First-principles data

crystal & symmetry & system & theory & remark & result \\
\hline
Au2Cu3In & P-62m & (10-10) surface, 12.7 Å film & r²SCAN & doubtful: the cells may differ in a second way, such as a distortion that only some of them made, so their differences needn't come from the stated change & average DOS within approximately ±0.2 eV of the Fermi level 0.289 states/eV per atom \\
NbNiAs (niobium nickel arsenide) & #62 & (001) slab, 3.6 Å slab & SG4 & - & average DOS within approximately ±0.2 eV of the Fermi level 1.052 states/eV per atom \\
Mg-In-Bi compound Mg$_2$InBi & #59 & (100) slab, 8.0 Å slab & r²SCAN & doubtful & average DOS within approximately ±0.2 eV of the Fermi level 0.379 states/eV per atom \\
RuRhTe$_4$ (ruthenium rhodium telluride) & #14 & (010) slab, 12.8 Å slab & LDA & - & average DOS within approximately ±0.2 eV of the Fermi level 0.477 states/eV per atom \\
TaPt2S3Se3 & Cm & sheet, 2 layers & r2SCAN+D3(BJ) & - & average DOS within approximately ±0.2 eV of the Fermi level 0.493 states/eV per atom \\
Co-Ni-Cu compound Co$_2$NiCu & #160 & (11-20) slab, 7.4 Å slab & GGA-PBEsol & - & average DOS within approximately ±0.2 eV of the Fermi level 0.986 states/eV per atom; spin polarization near the Fermi level -63.10 %; maximum spin magnetic moment on a single atom 1.900 Bohr magnetons \\
CsCl-type ScZn & - & - & GGA-PBEsol & - & average DOS within approximately ±0.2 eV of the Fermi level 0.960 states/eV per atom; average Fermi velocity 3.355 10⁵ m/s \\
Ru$_3$PtGeSi$_3$ & #99 & - & HSE & - & average DOS within approximately ±0.2 eV of the Fermi level 0.263 states/eV per atom \\
La-Y-In compound La$_4$YIn$_5$ & #123 & (110) slab, 8.1 Å slab & r²SCAN & doubtful: the cell's symmetry or starting geometry may have kept it from a lower structure & average DOS within approximately ±0.2 eV of the Fermi level 1.260 states/eV per atom \\
Ni-Cu-Ga compound Ni$_3$Cu$_2$Ga & #65 & (100) slab, 5.5 Å slab & HSEsol+SOC & doubtful & average DOS within approximately ±0.2 eV of the Fermi level 0.366 states/eV per atom \\
Nb-In compound Nb$_2$In$_5$ & - & (100) thin film, approximately 10 Å thick, with Al on the outermost In sites & HSE & - & average DOS within approximately ±0.2 eV of the Fermi level 0.501 states/eV per atom \\
Ir-Pd-Zn compound IrPd$_2$Zn$_5$ & #139 & (100) slab, 3.9 Å slab & r2SCAN+D3(BJ) & doubtful & average DOS within approximately ±0.2 eV of the Fermi level 0.463 states/eV per atom \\
KNa$_2$CrO$_4$ (potassium sodium chromium oxide) & #121 & (100) slab, 8.6 Å slab & GGA-PBEsol & - & average DOS within approximately ±0.2 eV of the Fermi level 0.549 states/eV per atom; spin polarization near the Fermi level 99.99 %; maximum spin magnetic moment on a single atom 0.968 Bohr magnetons \\
LaNiRuGe$_2$ (lanthanum nickel ruthenium germanide) & #119 & (100) slab, 10.2 Å slab & r²SCAN & - & average DOS within approximately ±0.2 eV of the Fermi level 0.427 states/eV per atom \\
FeCo$_4$Ge (iron cobalt germanide) & - & (100) thin film, slab thickness of about 15 Å, surface indexed in the ordered cell & HISS & - & average DOS within approximately ±0.2 eV of the Fermi level 0.165 states/eV per atom; spin polarization near the Fermi level 22.10 %; maximum spin magnetic moment on a single atom 3.265 Bohr magnetons \\
VCo$_2$Si$_3$ (vanadium cobalt silicide) & #160 & (11-20) slab, 5.6 Å slab & GGA-PBEsol & - & average DOS within approximately ±0.2 eV of the Fermi level 0.774 states/eV per atom \\
La-Zn-Bi compound La$_6$ZnBi$_2$ & #189 & (10-10) slab, 7.5 Å slab & r²SCAN & - & average DOS within approximately ±0.2 eV of the Fermi level 1.679 states/eV per atom \\
Au5Zn4Ge & P4/mmm & (110) surface, 9.1 Å film & GGA-PBEsol & doubtful & average DOS within approximately ±0.2 eV of the Fermi level 0.297 states/eV per atom \\
Hf$_2$TaMoSi$_2$ (hafnium tantalum molybdenum silicide) & #31 & (100) slab, 3.5 Å slab & r2SCAN+SOC & - & average DOS within approximately ±0.2 eV of the Fermi level 0.873 states/eV per atom \\
Y$_3$AgAl$_3$Ge$_2$ (yttrium silver aluminum germanide) & #189 & (10-10) slab, 6.0 Å slab & GGA-PBEsol & - & average DOS within approximately ±0.2 eV of the Fermi level 0.306 states/eV per atom \\
Pt-Al compound Pt$_5$Al & #12 & (100) slab, 22.9 Å slab & r2SCAN+SOC & - & average DOS within approximately ±0.2 eV of the Fermi level 0.734 states/eV per atom \\
Au3Ag & I4/mmm & (100) surface, 6.1 Å film & HSE & - & average DOS within approximately ±0.2 eV of the Fermi level 0.218 states/eV per atom \\
Pt-Pd-Zn compound Pt$_4$Pd$_5$Zn & #47 & (110) slab, 6.7 Å slab & GGA-PBEsol & - & average DOS within approximately ±0.2 eV of the Fermi level 1.765 states/eV per atom \\
Ag-Sn compound Ag$_2$Sn & #139 & (100) slab, 5.5 Å slab & HISS+SOC & - & average DOS within approximately ±0.2 eV of the Fermi level 0.230 states/eV per atom \\
Mg-Ir-Pd-In compound Mg$_3$Ir$_2$PdIn$_3$ & - & (10-10) thin film, slab thickness of about 13 Å, surface indexed in the ordered cell & optB86b-vdW & - & average DOS within approximately ±0.2 eV of the Fermi level 0.420 states/eV per atom \\
La-Zn-In compound La$_3$ZnIn$_2$ & #164 & (11-20) slab, 8.1 Å slab & LDA & - & average DOS within approximately ±0.2 eV of the Fermi level 1.140 states/eV per atom \\
W$_2$C (tungsten carbide) & - & (11-20) thin film, ~10 Å thick & r²SCAN & - & average DOS within approximately ±0.2 eV of the Fermi level 0.580 states/eV per atom \\
Fe-Pt-Pd compound Fe$_3$Pt$_2$Pd & #123 & - & r²SCAN & - & average DOS within approximately ±0.2 eV of the Fermi level 0.574 states/eV per atom; spin polarization near the Fermi level -52.69 %; maximum spin magnetic moment on a single atom 3.178 Bohr magnetons \\
ZrMn$_2$B$_2$ (zirconium manganese boride) & #139 & (100) slab, 11.8 Å slab & r²SCAN & - & average DOS within approximately ±0.2 eV of the Fermi level 0.498 states/eV per atom; spin polarization near the Fermi level -0.30 %; maximum spin magnetic moment on a single atom 3.650 Bohr magnetons \\
Sc$_2$SbTe(11-20) surface & #160 & 4.0 Å slab & GGA-PBEsol & - & average DOS within approximately ±0.2 eV of the Fermi level 0.966 states/eV per atom \\
In-Ga-Bi compound InGa$_4$Bi & #191 & (11-20) slab, 11.8 Å slab & vdW-DF3-opt2 & doubtful & average DOS within approximately ±0.2 eV of the Fermi level 0.464 states/eV per atom \\
Zr-Nb-Ga compound ZrNbGa & #129 & (100) slab, 7.6 Å slab & GAM & - & average DOS within approximately ±0.2 eV of the Fermi level 0.960 states/eV per atom \\